Computed values

Task: estimate the WC result for Ti2Nb2VFe (C2/m) (remark: doubtful: it includes the strain energy of another functional's geometry).
Answer: mixing energy relative to Ti2V3Fe and Ti2Nb3Fe in the R-3m structure 24.90 meV atom⁻¹